First-principles data

We ran DD-PBE0 on HSE06 geometries on the Co interstitial (Co_i) in diamond cubic silicon (charge +1, spin 1, about Td symmetry, nucleus: Si with 4 Si at 2.36 to 2.39 Å and 1 Co at 2.74 Å, 2.74 Å from the atom with the most spin, mean of 6 alike) (remark: the isotropic part lacks core polarization) and found that its ²⁹Si a_iso is -7.85 MHz and its silicon-29 dipolar hyperfine coupling constant (A∥ − A_iso)/2 is -1.30 MHz.